When Sn_Hf–N_O in monoclinic hafnium dioxide (charge 0, spin 1/2, on the O site with 3 Hf at a mean 2.08 Å, about C1 symmetry, nucleus: Hf with 6 O at 2.04 to 2.25 Å and 1 N at 2.19 Å, 2.19 Å from the atom with the most spin) is calculated with r²SCAN on HSE06 geometries (remark: this charge is never the stable one; the isotropic part lacks core polarization), the isotropic component of the ¹⁷⁷Hf hyperfine tensor is -24.6 MHz and the axial part (A∥ − A_iso)/2 of the ¹⁷⁷Hf hyperfine tensor is -0.81 MHz.